DFT results

Zr₂RhPd in Amm2 by DFT (r2SCAN) -> mean Bader charge (Zr) 1.60 e, mean Bader charge (Rh) -1.66 e, mean Bader charge (Pd) -1.55 e
SrMg₄Ga in Cmcm by DFT (r2SCAN) -> mean Bader charge (Sr) 1.24 e, mean Bader charge (Mg) 0.51 e, mean Bader charge (Ga) -3.27 e
Rb₂K₅Au₅O₂ in Immm by DFT (r2SCAN) -> mean Bader charge (Rb) 0.78 e, mean Bader charge (K) 0.80 e, mean Bader charge (Au) -0.61 e, mean Bader charge (O) -1.24 e
FrLiS in P4/nmm by r2SCAN+rVV10 -> mean Bader charge (Fr) 0.73 e, mean Bader charge (Li) 0.88 e, mean Bader charge (S) -1.61 e
Rb3KTl2I6 in C2/m by r2SCAN+rVV10 -> mean Bader charge (Rb) 0.82 e, mean Bader charge (K) 0.83 e, mean Bader charge (Tl) 0.60 e, mean Bader charge (I) -0.75 e
trinickel silicide (Ni₃Si) in I4/mmm by DFT (r2SCAN) -> mean Bader charge (Ni) -0.14 e, mean Bader charge (Si) 0.42 e
RhPd₄In₅ in P4/mmm by DFT (r2SCAN) -> mean Bader charge (Rh) -0.70 e, mean Bader charge (Pd) -0.62 e, mean Bader charge (In) 0.63 e
Ca₄Al₆CrO₁₆ in I4̄ by DFT (r2SCAN) -> mean Bader charge (Ca) 1.65 e, mean Bader charge (Al) 2.57 e, mean Bader charge (Cr) 2.19 e, mean Bader charge (O) -1.51 e
Ba2Sr2Sb2S in I4/mmm by r2SCAN+rVV10 -> mean Bader charge (Ba) 1.36 e, mean Bader charge (Sr) 1.41 e, mean Bader charge (Sb) -2.01 e, mean Bader charge (S) -1.52 e
Ac₂GeBr₂ in R3̄m by r2SCAN+rVV10 -> mean Bader charge (Ac) 1.85 e, mean Bader charge (Ge) -2.12 e, mean Bader charge (Br) -0.79 e
C20H12Ag2O4 in C2/c by r2SCAN+rVV10 -> mean Bader charge (Ag) 0.66 e, mean Bader charge (H) 0.05 e, mean Bader charge (C) 0.15 e, mean Bader charge (O) -1.22 e
LaMg₃Zn in P2₁/m by DFT (r2SCAN) -> mean Bader charge (La) 1.08 e, mean Bader charge (Mg) 0.47 e, mean Bader charge (Zn) -2.49 e
LiNiIrF₆ in P4₂nm by r2SCAN+U -> mean Bader charge (Li) 0.92 e, mean Bader charge (Ni) 1.51 e, mean Bader charge (Ir) 1.75 e, mean Bader charge (F) -0.70 e
HoPtGe₂ in Immm by DFT (r2SCAN) -> mean Bader charge (Ho) 1.67 e, mean Bader charge (Pt) -1.38 e, mean Bader charge (Ge) -0.15 e
Y₄PSe₃ in Cmmm by DFT (r2SCAN) -> mean Bader charge (Y) 1.73 e, mean Bader charge (P) -2.20 e, mean Bader charge (Se) -1.58 e
Al5Si in P-62m by DFT (r2SCAN) -> mean Bader charge (Al) 0.30 e, mean Bader charge (Si) -1.51 e
C₁₃H₁₀ClFO₃S₂ in P1̄ by r2SCAN+rVV10 -> mean Bader charge (C) 0.24 e, mean Bader charge (H) 0.07 e, mean Bader charge (O) -1.19 e, mean Bader charge (S) 0.26 e, mean Bader charge (Cl) -0.19 e, mean Bader charge (F) -0.69 e
RbNa₃Tl₂I₆ in C2/m by r2SCAN+rVV10 -> mean Bader charge (Rb) 0.81 e, mean Bader charge (Na) 0.87 e, mean Bader charge (Tl) 0.59 e, mean Bader charge (I) -0.77 e
FrInBr₃ in P3̄ by r2SCAN+rVV10 -> mean Bader charge (Fr) 0.87 e, mean Bader charge (In) 1.07 e, mean Bader charge (Br) -0.64 e
Ba₃CaSn₂O₆ in P3̄m1 by DFT (r2SCAN) -> mean Bader charge (Ba) 1.53 e, mean Bader charge (Ca) 1.56 e, mean Bader charge (Sn) 1.15 e, mean Bader charge (O) -1.41 e
zircon (ZrSiO₄) by DFT (r2SCAN) -> mean Bader charge (Zr) 2.77 e, mean Bader charge (Si) 3.32 e, mean Bader charge (O) -1.52 e
PtVTe₄ in P2/m by r2SCAN+rVV10 -> mean Bader charge (Pt) -0.43 e, mean Bader charge (V) 1.12 e, mean Bader charge (Te) -0.17 e
Li₄NiGeO₆ in C2 by r2SCAN+U -> mean Bader charge (Li) 0.90 e, mean Bader charge (Ni) 1.52 e, mean Bader charge (Ge) 2.50 e, mean Bader charge (O) -1.27 e
MnIn₂AlS₆ in C2/c by DFT (r2SCAN) -> mean Bader charge (Mn) 1.36 e, mean Bader charge (In) 1.38 e, mean Bader charge (Al) 2.37 e, mean Bader charge (S) -1.08 e
La₂Pd₂Pt₆Sb in Amm2 by DFT (r2SCAN) -> mean Bader charge (La) 1.76 e, mean Bader charge (Pd) -0.24 e, mean Bader charge (Pt) -0.59 e, mean Bader charge (Sb) 0.50 e
Ba3Pd7B2 in R-3m by DFT (r2SCAN) -> mean Bader charge (Ba) 1.18 e, mean Bader charge (Pd) -0.52 e, mean Bader charge (B) 0.05 e
TaPdPtCu in I-4m2 by DFT (r2SCAN) -> mean Bader charge (Ta) 1.60 e, mean Bader charge (Pd) -0.52 e, mean Bader charge (Pt) -1.06 e, mean Bader charge (Cu) -0.02 e
Ni₁₂IrPt₃ in P4/mmm by DFT (r2SCAN) -> mean Bader charge (Ni) 0.22 e, mean Bader charge (Ir) -0.55 e, mean Bader charge (Pt) -0.70 e
Sc2HfZn3 in P4/mmm by DFT (r2SCAN) -> mean Bader charge (Sc) 1.44 e, mean Bader charge (Hf) 1.07 e, mean Bader charge (Zn) -1.32 e
Sr6Rh2NI3 in C2/m by r2SCAN+rVV10 -> mean Bader charge (Sr) 1.34 e, mean Bader charge (Rh) -1.79 e, mean Bader charge (N) -1.97 e, mean Bader charge (I) -0.84 e
Sc₈AgGa₂ in C2/m by DFT (r2SCAN) -> mean Bader charge (Sc) 1.07 e, mean Bader charge (Ag) -2.72 e, mean Bader charge (Ga) -2.77 e
La₄C₂S in R3̄m by r2SCAN+rVV10 -> mean Bader charge (La) 1.37 e, mean Bader charge (C) -2.01 e, mean Bader charge (S) -1.43 e